amorphous InGaZnO4, Ga atom (bonded to 4 O; 3.92 Å from the defect) at an O vacancy holding one H (charge -1; as H on metal; the missing O was bonded to 2 In and 2 Zn; nearest metals In at 2.0 Å, Zn at 2.0 Å, In at 2.5 Å, Zn at 2.8 Å and Ga at 3.6 Å) | HSE06 on r2SCAN geometries (remark: such values missed their lab check; a learned potential made the glass; it may ionize in a larger cell; metals trap two of the electrons, and in HSE06 such forms are almost never as stable as charge +1) | C_Q(⁷¹Ga) 10.5 MHz